First-principles data

Crystal & System & Method & Remark & Result \\
\hline
gaseous CH2FCN & name: fluoroacetonitrile & binary-encounter-Bethe (BEB) theory on G0W0 levels//ωB97X-D3(BJ) & this method missed its lab check & maximum total electron ionization cross section σ$_{max}$ 6.61 Å² \\
gaseous GaMe3(py) & name: trimethyl(pyridine)gallium & binary-encounter-Bethe (BEB) theory on Hartree-Fock orbitals with an ωB97M-V threshold & this method missed its lab check & maximum total electron ionization cross section σ$_{max}$ 24.0 Å² \\
gaseous SnCl3(OPh) & name: trichloro(phenoxo)tin & binary-encounter-Bethe (BEB) theory on Hartree-Fock orbitals with an ωB97M-V threshold & this method missed its lab check & maximum total electron ionization cross section σ$_{max}$ 24.7 Å² \\
gaseous NI3 & name: nitrogen triiodide & binary-encounter-Bethe (BEB) theory on Hartree-Fock orbitals with an ωB97M-V threshold & this method missed its lab check & maximum total electron ionization cross section σ$_{max}$ 17.0 Å² \\
gaseous As(NEtMe)2(OH) & name: bis(ethylmethylamino)(hydroxy)arsine & binary-encounter-Bethe (BEB) theory on G0W0 levels//ωB97X-D3(BJ) & this method missed its lab check & maximum total electron ionization cross section σ$_{max}$ 28.7 Å² \\
gaseous SbO2F & name: fluorodioxoantimony & binary-encounter-Bethe (BEB) theory on G0W0 levels//ωB97X-D3(BJ) & this method missed its lab check & maximum total electron ionization cross section σ$_{max}$ 7.87 Å² \\
gaseous SrF2 & name: strontium difluoride & binary-encounter-Bethe (BEB) theory on G0W0 levels//ωB97X-D3(BJ) & this method missed its lab check & maximum total electron ionization cross section σ$_{max}$ 6.07 Å² \\
gaseous CuCp2 & name: bis(cyclopentadienyl)copper & binary-encounter-Bethe (BEB) theory on G0W0 levels//ωB97X-D3(BJ) & not checked against measurements & maximum total electron ionization cross section σ$_{max}$ 27.8 Å²; electron impact energy at maximum σ$_{ion}$ 77 eV \\
gaseous PbMe & name: methyllead & binary-encounter-Bethe (BEB) theory on Hartree-Fock orbitals with an ωB97M-V threshold & this method missed its lab check; too low, as an outer core shell is left out & maximum total electron ionization cross section σ$_{max}$ 8.28 Å² \\
gaseous SnCl(OH)2 & name: chlorodihydroxotin & binary-encounter-Bethe (BEB) theory on G0W0 levels//ωB97X-D3(BJ) & this method missed its lab check & maximum total electron ionization cross section σ$_{max}$ 11.1 Å² \\
gaseous PHCl2 & name: dichlorophosphine & binary-encounter-Bethe (BEB) theory on Hartree-Fock orbitals with an ωB97M-V threshold & this method missed its lab check & maximum total electron ionization cross section σ$_{max}$ 9.75 Å² \\
gaseous BeF & name: beryllium monofluoride & binary-encounter-Bethe (BEB) theory on G0W0 levels//ωB97X-D3(BJ) & this method missed its lab check & maximum total electron ionization cross section σ$_{max}$ 3.08 Å² \\